crystal; case; method; remark; result
N vacancy with 2 H atoms added near the interface between Al2O3 and GaN(0001); 6.2 Å from the Al2O3/N-face GaN(000-1) interface (interface 2), on the GaN side; HISS; "one site in one model; the same calculation in HSE06 missed its lab check"; E_t − E_v (+1/-1), GaN 3.71 eV
an N vacancy with added H near the interface of Al2SiO5 on GaN(0001); 1.5 Å into the GaN from interface 1, the Ga face, (0001), of GaN against Al2SiO5; TASK; "one site in one model; the passivant doesn't stay bonded at the defect; includes a wider rearrangement of the stack; its depth differs with its charge; the same calculation in HSE06 missed its lab check"; "E_t − E_v (+4/+2), GaN 1.49 eV; E_t − E_v (+2/0), GaN 2.08 eV; E_t − E_v (0/-1), GaN 3.06 eV"
(V_N + 2H) defect near the interface of SiO2 on the polar surfaces of GaN; 1.3 Å from the SiO2/Ga-face GaN(0001) interface (interface 1), on the GaN side; HISS; "one site in one model; a metastable level in HSE06; the same calculation in HSE06 missed its lab check"; E_t − E_v (0/-1), GaN 2.81 eV
N vacancy close to the GaN(0001)/HfO2 interface; 1.5 Å from the HfO2/Ga-face GaN(0001) interface (interface 1), on the GaN side; HISS; "one site in one model; one charge is only metastable; the defect moves or rebonds away from this site; includes a wider rearrangement of the stack; the same calculation in HSE06 missed its lab check"; "E_t − E_v (+1/0), GaN 5.33 eV; E_t − E_v (+1/-1), GaN 4.25 eV"
an N dangling bond (backed by two Si and one Ga) with added F near the interface of Si3N4 on the polar faces of GaN; 1.1 Å into the amorphous Si3N4 from interface 1, the Ga face, (0001), of GaN against Si3N4; HISS; "one site in one model; the glass itself may hold the carrier; a lower structure may be missing; the passivant doesn't stay bonded at the defect; the defect moves or rebonds away from this site; a nearby site is lower; a lower state of another sort isn't counted; the same calculation in HSE06 missed its lab check"; E_t − E_v (0/-1), GaN 0.97 eV